Ag5In2Sn (Pmmm), neutral Ag-on-Sn antisite, 32-atom cell by DFT-LDA (remark: doubtful: the k-mesh, or the interpolation on it, may be too coarse) => N(E) within ~0.4 eV of E_F 0.318 states/eV per atom
Sc2SbBi (P6_3/mmc) by HSE (remark: doubtful) => N(E) within ~0.4 eV of E_F 0.132 states/eV per atom
Sc3AsTe2 (C2/c), neutral Sc vacancy (site 1 of 2), 36-atom cell by HSE => N(E) within ~0.4 eV of E_F 0.387 states/eV per atom
TiOBr (Pmmn) by rVV10 => N(E) within ~0.4 eV of E_F 0.598 states/eV per atom